Simulation summary

PET-MAD-S 1.6+D3(BJ) (machine-learned potential) predicts that In7As3Sb4 (R3m) (remark: without LO-TO splitting) has a top zone-centre optical mode of 223 cm^-1.
r²SCAN gives Ba2Zn2PSbF2 (P4mm) (remark: without LO-TO splitting) a top zone-centre optical mode of 292 cm^-1.
GGA-PBEsol gives K2CaH3F (Immm) ((001)-plane biaxial strain: +1%) (remark: without LO-TO splitting) a top zone-centre optical mode of 1226 cm^-1.
r²SCAN gives černýite (copper cadmium tin sulphide) (ε_[100] = +2.4%, uniaxial) (remark: without LO-TO splitting) a top zone-centre optical mode of 343 cm^-1.
BLYP gives KLi2As (R3m) (remark: without LO-TO splitting) a top zone-centre optical mode of 426 cm^-1.
r²SCAN predicts that anti-K2NiF4-type Ca4Bi2O (+4.5% shear deformation between [100] and [001]) (remark: without LO-TO splitting) has a top zone-centre optical mode of 316 cm^-1.
HSE predicts that In4AlGaP2As4 (Cm) ((001)-plane biaxial strain: +1.5%) (remark: without LO-TO splitting) has a top zone-centre optical mode of 348 cm^-1.
r²SCAN predicts that PbGe2Te3 (Cm) (remark: without LO-TO splitting) has a top zone-centre optical mode of 156 cm^-1.